Simulation summary

Crystal & Symmetry & Case & Method & Remark & ⁷⁵As hyperfine principal component A_1 (ordered by increasing magnitude) [MHz] & ⁷⁵As hyperfine principal component A_2 (ordered by magnitude) [MHz] & ⁷⁵As A-tensor principal value A_3 (ordered by increasing magnitude) [MHz] \\
\hline
zinc-blende GaAs & F-43m & v_As–Hᵢ center, charge +1, spin 1/2, about Cs symmetry, nucleus: As with 4 Ga at 2.44 to 2.48 Å, 2.48 Å from the atom with the most spin, mean of 2 alike & DFT-HSE06 & this charge is never the stable one; the isotropic part lacks core polarization; in a test radical the isotropic part was over 25% off the all-electron value & 55.1 & 59.0 & 91.7 \\
wurtzite AlN & P6₃mc & As_Al, charge -1, spin 1/2, about Cs symmetry, nucleus: As with 2 N at 1.95 Å, part of the defect and with the most spin & DFT-HSE06 & this charge is never the stable one; the isotropic part lacks core polarization; in a test radical the isotropic part was over 25% off the all-electron value & -47.2 & -59.1 & 551 \\